First-principles data

crystal & space group & functional & remark & ΔHf [eV/atom] \\
\hline
IrAlO4 & Pmmn & vdW-DF & doubtful: it includes the strain energy of another functional's geometry & -1.86 \\
Ni4Ag3 & I4/mmm & BEEF-vdW & - & 0.17 \\
SrPb3Zr2S4Te4 & Amm2 & PBEsol & - & -0.95 \\
ZrScTi2Ni8Ga4 & I4/mmm & PET-OMat-S (machine-learned potential) & - & -0.54 \\
EuCo4Sb3 & P4/mmm & HSE06 & doubtful: it includes the strain energy of another functional's geometry & 0.00 \\
Pt2BiSbAs2 & P21 & HSE06 & doubtful: it includes the strain energy of another functional's geometry & -0.54 \\
HfSnS2Se2 & Cm & r2SCAN+D3(BJ) & - & -1.06 \\
BaFeCoP2O8 & R3 & OFR2 & doubtful: it includes the strain energy of another functional's geometry & -2.14 \\
BaCu & Pnma & PBEsol & - & 0.02 \\
Y3TiO & Pm-3m & MS-PBEl & - & -1.05 \\
NiAg6 & I4/mmm & r2SCAN & doubtful: the cells may differ in a second way, such as a distortion that only some of them made, so their differences needn't come from the stated change & 0.10 \\
ZrTa6C7 & C2/m & SCAN & doubtful: it includes the strain energy of another functional's geometry & -0.69 \\
TaTiN & P4/nmm & HSE06 & doubtful: it includes the strain energy of another functional's geometry & -0.86 \\
Zr2Ti3Ge4 & P2_1/c & r2SCAN & - & -0.90 \\
Mn2N & P-31m & LDA & doubtful: it includes the strain energy of another functional's geometry & -0.44 \\
Hf3Cu & Pm-3m & LAK & doubtful: it includes the strain energy of another functional's geometry & 0.21 \\